tetragonal Sc2CoNiGa10 (space group P4/mmm, no. 123), neutral Ga_Sc center, 28-atom supercell | PBEsol | density of states within about 0.4 eV of the Fermi level: 0.343 states/eV per atom
monoclinic Mo3Al8 (space group C2/m, no. 12), Zn_Al center (site 4 of 4), substituted fraction x = 1/24 | SOGGA11 | density of states within about 0.4 eV of the Fermi level: 0.297 states/eV per atom